Calculated properties

Ca₄RhZn₃ (Pmm2) by r2SCAN meta-GGA => surface energy γ of the lowest-energy face in its most stable termination 0.41 J m-2, work function of the most stable termination of the lowest-energy surface 2.74 eV